DFT results

Formula	Symmetry	System	Theory	Result
trigonal Zn3NiRh2	P-3m1, trigonal	-	r2SCAN+rVV10	volume 12.6 Å³/atom
Ag2Cr2SnS6	C2/m	-	MACE-MPA-0 (machine-learned potential)	shear modulus (Hill average) 15.79 GPa; Young's modulus (Hill average) 43.20 GPa; Poisson's ratio (Hill average) 0.368; longitudinal speed of sound in a polycrystal 4.245 km/s; transverse speed of sound in a polycrystal 1.939 km/s; elastic Debye temperature 229.9 K
tetragonal Cr2V3	I4/mmm, tetragonal	(001)-oriented surface, t_film = 21.8 Å	optB86b-vdW	work function 4.16 eV
IrB3	P63/mmc	C substituting for B (6-fold site), 1 in 54	DFT (PBEsol)	substitution energy 2.33 eV
tetragonal CoLaBC	P4/nmm, tetragonal	-	DFT (PBEsol)	density of states within about 0.2 eV of the Fermi level 0.957 states/eV per atom; spin polarisation near the Fermi level -38.55 %; shear modulus (Hill average) 52.98 GPa; Young's modulus (Hill average) 141.0 GPa; elastic constant C11 210.8 GPa; elastic constant C12 114.5 GPa
monoclinic Ru2Y3Ge4	C2/m, monoclinic	(010)-oriented surface, t_film = 6.4 Å	PET-MAD-S 1.6 (machine-learned potential)	surface energy 1.58 J/m2
tetragonal RhTi2Si2	P4/mbm, tetragonal	(100)-oriented surface, t_film = 6.1 Å	r2SCAN meta-GGA	surface energy 2.37 J/m2
orthorhombic ordered Zr3Se0.5S1.5	Amm2, orthorhombic	-	DFT (PBEsol)	energy of formation -1.28 eV/atom
In6P2As3Sb	P3m1	Sn substituting for P (site 1 of 2), 1 in 6	r2SCAN+SOC	density of states within about 0.4 eV of the Fermi level 0.421 states/eV per atom
MgNi2P2	I4/mmm	-	MACE-MPA-0 (machine-learned potential)	energy of formation -0.53 eV/atom
monoclinic PtSnTiS6	Cm, monoclinic	neutral sulfur vacancy (VS) (next to 2 Pt and 1 Ti), simulation box of 27 atoms	r2SCAN+rVV10	calculated widest gap near the Fermi level 0.584 eV; calculated gap between filled and empty levels 0.584 eV
In4CuNi	-	film, in (101) orientation,, approx. thickness: 7 Å, orientation: {111} (parent cubic basis), substitution: Al for outermost In	HSE06 hybrid DFT	work function 3.90 eV
rhombohedral magnesium cyanamide	R-3m, rhombohedral	substitutional tungsten impurity at the magnesium site (WMg), substitution level 1/13	r2SCAN meta-GGA	net spin moment of the cell 2 μB
anti-NiAs-type niobium nitride	-	-	AM05	density of states within about 0.4 eV of the Fermi level 0.217 states/eV per atom
trigonal Cu2CaAs2	P-3m1, trigonal	(11-20)-oriented surface, t_film = 4.0 Å	r2SCAN+SOC	density of states within about 0.2 eV of the Fermi level 0.583 states/eV per atom
orthorhombic WMg3N3	Cmcm, orthorhombic	(001)-oriented surface, t_film = 6.6 Å	r2SCAN meta-GGA	mean distance to the nearest neighbour 1.980 Å; distance between the film's outermost nuclei 4.670 Å; shortest distance between two atoms 1.824 Å